the aqueous cleavage of the Ge-Si bond of Ge(OSiH3)3-SiH3 (a cluster model of SiGe under its native oxide) by HF (3 extra explicit H2O, [etchant] = 1 M, associative alternative to the lowest pathway found) was studied in LC-ωPBE-D3(BJ)/SMD//B3LYP-D4 (remark: this method missed its lab check; ωB97M-V's barriers for Ge and SiGe are far above those from measured etch rates), where its Gibbs energy barrier at 25 °C (largest rise from the reactants or any minimum reached first) equals 204.6 kJ/mol.
Within r2SCAN-D4/SMD//B3LYP-D4, the H3PO4-assisted Si(NH2)(OH)2-N(SiH3)2 + H2O reaction (aqueous Si–N cleavage, silicon nitride cluster model) (1 M etchant, 3 more waters treated explicitly, associative channel) (remark: this method missed its lab check; ωB97M-V's Si-N barriers are far below those from measured etch rates) is found to have a Gibbs energy barrier at 25 °C (largest rise from the reactants or any minimum reached first) of 33.2 kJ/mol and a log10 of the Eyring rate per bond in s⁻¹ (25 °C, 1 mol/L of etchant) of 7.0.
the aqueous cleavage of the Hf-O bond of HfF3-OSi(OH)3 (a cluster model of a silicate of Hf) by H2O2 (keeping its O-O bond) (3 further explicit waters, etchant at 1 mol/L, a path on which the metal first binds the new group) was studied in LC-ωPBE-D3(BJ)/SMD//B3LYP-D4 (remark: this method missed its lab check; the metal has fewer neighbors than in many solids, so may react far more easily than its film; the metal may hold too few waters; ωB97M-V's barriers on metals are below measured ones; forms with a further bridge, which can be much lower, were left out), where its Gibbs energy barrier at 25 °C (largest rise from the reactants or any minimum reached first) equals 65.9 kJ/mol and its log10 of the Eyring rate per bond in s⁻¹ (25 °C, 1 mol/L of etchant) equals 1.2.
the aqueous cleavage of the Si-C bond of Si(CH2SiH3)(OH)2-CH2SiH3 (a cluster model of SiC or SiCO) by OH⁻ (3 further explicit waters, etchant at 1 mol/L, associative path) was studied in DLPNO-CCSD(T)/CBS//B3LYP-D4 plus ωB97M-V/SMD solvation (remark: this method missed its lab check), where its Gibbs energy barrier at 25 °C (largest rise from the reactants or any minimum reached first) equals 113.2 kJ/mol and its log10 of the Eyring rate per bond in s⁻¹ (25 °C, 1 mol/L of etchant) equals -7.0.
Within LC-ωPBE-D3(BJ)/SMD//B3LYP-D4, the aqueous cleavage of the Ge-O bond of Ge(OH)2F-OSiH3 (a cluster model of SiGe's oxide) by water (3 further explicit waters, in pure water, associative path) (remark: this method missed its lab check) is found to have a Gibbs energy barrier at 25 °C (largest rise from the reactants or any minimum reached first) of 29.9 kJ/mol and a log10 of the Eyring rate per bond in s⁻¹ (25 °C, in pure water) of 7.6.
Si-F hydrolysis of Si(OSiH3)2(OH)-F (fluorinated SiO2 cluster model, aqueous, HF-assisted) (1 M etchant, 3 more waters treated explicitly, associative channel) was studied in PBE0-D3(BJ)/SMD//B3LYP-D4 (remark: this method missed its lab check), where its Gibbs energy barrier at 25 °C (largest rise from the reactants or any minimum reached first) equals 77.8 kJ/mol and its log10 of the Eyring rate per bond in s⁻¹ (25 °C, 1 mol/L of etchant) equals -0.8.
aqueous Si–Cl bond cleavage in SiCl3-Cl by H2O with the assistance of HF (3 additional H2O treated explicitly, etchant at 1 mol dm⁻³, associative route as a second alternative to the lowest found) was studied in LC-ωPBE-D3(BJ)/SMD//B3LYP-D4 (remark: this method missed its lab check), where its Gibbs energy barrier at 25 °C (largest rise from the reactants or any minimum reached first) equals 61.3 kJ/mol.
the aqueous Si(OSiH3)2F-OSiH3 + H3PO4 reaction (Si–O cleavage, SiO2 cluster model) (1 M etchant, 3 more waters treated explicitly, associative channel) was studied in ωB97M-V/C-PCM//B3LYP-D4 (remark: this method missed its lab check), where its Gibbs energy barrier at 25 °C (largest rise from the reactants or any minimum reached first) equals 62.7 kJ/mol and its log10 of the Eyring rate per bond in s⁻¹ (25 °C, 1 mol/L of etchant) equals 1.8.
Within r2SCAN-D4/SMD//B3LYP-D4, the aqueous Si(OH)3-OSi(OH)3 + H3PO4 reaction (Si–O cleavage, SiO2 cluster model) (3 extra explicit H2O, [etchant] = 1 M, associative alternative to the lowest pathway found) (remark: this method missed its lab check) is found to have a Gibbs energy barrier at 25 °C (largest rise from the reactants or any minimum reached first) of 63.5 kJ/mol.
Ge–H bond oxidation in GeH2(GeH3)-H (germanium cluster model) by aqueous H2O2 (oxidation by a one-step mechanism, 1 mol dm⁻³ etchant, 3 explicit water molecules added) was studied in PBE0-D3(BJ)/SMD//B3LYP-D4 (remark: this method missed its lab check; B3LYP-D4 and ωB97M-V disagree, so the saddle may be misplaced; ωB97M-V's barriers for Ge and SiGe are far above those from measured etch rates), where its Gibbs energy barrier at 25 °C (largest rise from the reactants or any minimum reached first) equals 131.0 kJ/mol and its log10 of the Eyring rate per bond in s⁻¹ (25 °C, 1 mol/L of etchant) equals -10.2.
Within LC-ωPBE-D3(BJ)/SMD//B3LYP-D4, the aqueous cleavage of the Si-H bond of SiH2(GeH3)-H (a cluster model of SiGe) by HF (3 further explicit waters, etchant at 1 mol/L, associative path) (remark: this method missed its lab check) is found to have a Gibbs energy barrier at 25 °C (largest rise from the reactants or any minimum reached first) of 83.6 kJ/mol and a log10 of the Eyring rate per bond in s⁻¹ (25 °C, 1 mol/L of etchant) of -1.8.
Within ωB97M-V/C-PCM//B3LYP-D4, the aqueous cleavage of the Si-Si bond of Si(OH)3-SiH3 (a cluster model of silicon) by water (helped by NH3) (3 further explicit waters, etchant at 1 mol/L, associative path) (remark: this method missed its lab check) is found to have a Gibbs energy barrier at 25 °C (largest rise from the reactants or any minimum reached first) of 66.8 kJ/mol and a log10 of the Eyring rate per bond in s⁻¹ (25 °C, 1 mol/L of etchant) of 1.1.